Calculated properties

Hf diffusion along the Σ5 (310)[001] symmetric tilt grain boundary in fcc Cu by RPBE (remark: the same calculation in r2SCAN missed its lab check) => substitutional Hf energy relative to the most stable Hf site there 0.00 eV, relative stability of the Hf_Cu–V_Cu pair (energy above the most stable Hf state there) 0.66 eV, relative energy of the Hf interstitial or interstitialcy, referenced to the most stable Hf state there 0.25 eV